fluorite-type NbH2, compare: elements | BEEF-vdW | energy of formation ΔEf at the BEEF-vdW level: -0.126 eV atom⁻¹ | σ(ΔEf) over the BEEF-vdW ensemble: 0.088 eV atom⁻¹
BaSrHf2O6 [Imm2], compare: elements | BEEF-vdW | energy of formation ΔEf at the BEEF-vdW level: -3.390 eV atom⁻¹ | σ(ΔEf) over the BEEF-vdW ensemble: 0.318 eV atom⁻¹
Ba3 I2 O5 Tb2 [P42/mnm], compare: mixture | BEEF-vdW (remark: relaxed again to a c axis 7% longer than its try's) | energy of formation ΔEf at the BEEF-vdW level: -2.869 eV atom⁻¹ | σ(ΔEf) over the BEEF-vdW ensemble: 0.249 eV atom⁻¹ | ensemble uncertainty of the reaction energy for formation from the competing phases: 10 meV atom⁻¹ | fraction of ensemble samples in which its formation from the competing phases is energetically favourable: 0.0 %
Ca2CoNiSi6 [Amm2], compare: mixture | BEEF-vdW | energy of formation ΔEf at the BEEF-vdW level: -0.425 eV atom⁻¹ | σ(ΔEf) over the BEEF-vdW ensemble: 0.103 eV atom⁻¹ | ensemble uncertainty of the reaction energy for formation from the competing phases: 28 meV atom⁻¹ | fraction of ensemble samples in which its formation from the competing phases is energetically favourable: 42 %
CaNiSi3 [I4mm], compare: mixture | BEEF-vdW | energy of formation ΔEf at the BEEF-vdW level: -0.434 eV atom⁻¹ | σ(ΔEf) over the BEEF-vdW ensemble: 0.102 eV atom⁻¹ | ensemble uncertainty of the reaction energy for formation from the competing phases: 43 meV atom⁻¹ | fraction of ensemble samples in which its formation from the competing phases is energetically favourable: 49 %
C1 O3 Sr1 [R3m], compare: structure | BEEF-vdW | energy of formation ΔEf at the BEEF-vdW level: -2.298 eV atom⁻¹ | σ(ΔEf) over the BEEF-vdW ensemble: 0.175 eV atom⁻¹ | BEEF-vdW excess energy over the more stable structure reported for the trial: 37 meV atom⁻¹ | σ(ΔE) relative to the lower-energy polymorph reported in its trial: 2 meV atom⁻¹ | ensemble probability of being more stable than the lower-energy structure reported in its trial: 0.0 %; vs expt.: C1 O3 Sr1 (Pnma): formation enthalpy -1220.1 kJ/mol (298 K)
Be2 Co1 Ni1 [Fm-3m], compare: elements | BEEF-vdW | energy of formation ΔEf at the BEEF-vdW level: -0.378 eV atom⁻¹ | σ(ΔEf) over the BEEF-vdW ensemble: 0.042 eV atom⁻¹
Be3O(CN2)2 [P3m1], compare: mixture | BEEF-vdW | energy of formation ΔEf at the BEEF-vdW level: -0.805 eV atom⁻¹ | σ(ΔEf) over the BEEF-vdW ensemble: 0.196 eV atom⁻¹ | ensemble uncertainty of the reaction energy for formation from the competing phases: 12 meV atom⁻¹ | fraction of ensemble samples in which its formation from the competing phases is energetically favourable: 0.0 %